compound; symmetry; functional; remark; result
Sc2GaN3; P3m1; r2SCAN meta-GGA; -; volume per atom 11 Å3/atom
InAl3As4; P-43m; AMSET (on r²SCAN's bands); -; "electron drift mobility in the PV cell 231.1 cm2/V·s; hole mobility in the cell 104.2 cm2/V·s"
La8Cu8MnO17; P3m1; r²SCAN+U; -; net spin moment 0.0 μ_B/atom
SnNb2O7; Cm; r2SCAN meta-GGA; -; volume per atom 14 Å3/atom
YSn2; Cmcm; r2SCAN meta-GGA; -; net spin moment 0.0 μ_B/atom
Mo3Mn2C; R3; DFT (PBEsol); -; bulk modulus K 237 GPa
TiTa3N6; P6_3/mcm; r2SCAN meta-GGA; the magnetic order is undecided; "maximum local magnetic moment 0.05 Bohr magnetons; saturation magnetisation μ_0M_s 0.05 T; Fermi-level spin polarization magnitude 5 %"
Y2NbO5; C2/m; r2SCAN meta-GGA; -; calculated smallest direct gap 1.34 eV
BiCo2O6; P-31m; r2SCAN meta-GGA; the magnetic order is undecided; net spin moment 0.2 μ_B/atom
TiSi3; P4/nmm; r2SCAN meta-GGA; -; "density ρ 3.70 g/cm^3; energy relative to competing phases 226 meV per atom; cohesive energy of the solid 4.86 eV atom⁻¹; DOS(EF) 0.47 per eV per atom"
(10-10) ZrTiCrMn3 surface; P6_3mc; r2SCAN meta-GGA; -; electron work function 3.9 eV
CuInSnGeAs4; Pc; r2SCAN meta-GGA; -; E_f -0.1 eV atom⁻¹